DFT results

crystal	symmetry	system	method	remark	formation enthalpy [eV]
ordered GaTe₀.₃₇₅Se₀.₅S₀.₁₂₅	Pm	V_Te⁰ (site 1 of 3), 32-atom cell, from the pure elements	r²SCAN+rVV10	-	2.6
MoSi₂C₃	P6₃mc	C_Si⁰ (site 1 of 2), 48-atom cell, from the pure elements	rev-vdW-DF2	doubtful: it includes the strain energy of another functional's geometry	3.6
LaIr2Al3	Cmcm	neutral Al-on-La antisite, 24-atom cell, from the pure elements	DFT (r2SCAN)	-	3.0
CaPdGa2Ge	I4mm	neutral B interstitial, 25-atom cell, from the pure elements	SevenNet-l3i5 (machine-learned potential)	-	1.6
Sr5Tl3	Fmmm	neutral Tl vacancy (10-fold site), 32-atom cell, Sr-rich	DFT (PBEsol)	-	0.3
Mg₃Ir₂RhSn₃	P6̄2m	V_Sn⁰, 27-atom cell, from the pure elements	DFT (PBEsol)	doubtful	2.3
Sr₄Zn₃Ga	Pmm2	V_Sr⁰ (next to 2 Ga and 5 Zn), 32-atom cell, from the pure elements	DFT (PBEsol)	-	1.8
Ta₂WRu₉	P4/mmm	V_Ru⁰ (site 1 of 4), 48-atom cell, from the pure elements	r²SCAN+SOC	doubtful: it includes the strain energy of another functional's geometry	2.5
Y2NiAl4Si2	I4/mmm	neutral Y vacancy, 36-atom cell, from the pure elements	hybrid DFT (HSE06)	doubtful: it includes the strain energy of another functional's geometry	3.1
ordered Hf₁.₅Zr₀.₅CN	C2/m	V_Hf⁰ (next to 3 C and 3 N), 32-atom cell, from the pure elements	hybrid DFT (HSE06)	doubtful: it includes the strain energy of another functional's geometry	5.2
Hf₂TiSnS₈	P3m1	Sn_S⁰ (site 8 of 8), 36-atom cell, from the pure elements	PET-OMat-S+D3(BJ) (machine-learned potential)	-	3.3
MgIn₅Se₈	I4̄m2	V_In⁰ (4-fold site), 28-atom cell, from the pure elements	OFR2	doubtful: it includes the strain energy of another functional's geometry	1.2
MgSc3O	Pm-3m	neutral O vacancy, 40-atom cell, from the pure elements	SevenNet-l3i5 (machine-learned potential)	-	6.5
ordered Cd₀.₇₅Zn₀.₂₅S₀.₅Te₀.₅	P3m1	V_Zn⁰, 32-atom cell, from the pure elements	DFT (r2SCAN)	-	2.9
YScAgCu	P4mm	Ag_Y⁰, 32-atom cell, from the pure elements	r²SCAN+SOC	doubtful: it includes the strain energy of another functional's geometry	0.7
BaGe₃	I4/mmm	Nᵢ⁰, 32-atom cell, from the pure elements	SG4	doubtful: it includes the strain energy of another functional's geometry	0.9